Computed values

At the HSE06 level, Au3AgSn3(0001) surface in R-3 (11.5 Å thick film) shows a computed energy gap of 0.0 eV.

According to HISS, Zr2Pd3NiAl2(11-20) surface in P3m1 (8.4 Å thick film) has a computed energy gap of 0.0 eV.

According to HSE12s, Rb2KOCl in Cmcm has a computed energy gap of 2.5 eV.

According to GW (G0W0@PBE), Sn2As2STe4 in C2/m has a computed energy gap of 0.3 eV.

According to LDA, Zr2NbCN2(110) surface in I4/mmm (9.0 Å thick film) has a computed energy gap of 0.0 eV.

According to HSE12s, a film with its surfaces parallel to the (100) planes of Y2Zn2Al (ca. 10 Å thick, in the ordered crystal's own setting, outermost Y sites occupied by Sc) has a computed energy gap of 0.0 eV.

According to HSE12, a film with its surfaces parallel to the (110) planes of InMnI3 (around 8 Å in thickness, indices relative to the ordered structure's axes) (remark: not the ground state) has a computed energy gap of 3.2 eV.

According to HSEsol, Pt3Pd2 in I4/mmm has a computed energy gap of 0.0 eV.